Simulation summary

Task: estimate the SOGGA result for YHfNi2 (space group P4/mmm) (on the lattice of YHfIr2).
Answer: electronic density of states near the Fermi level (within about 0.2 eV) 0.703 states/eV per atom and average electron speed at the Fermi level 3.981 10⁵ m/s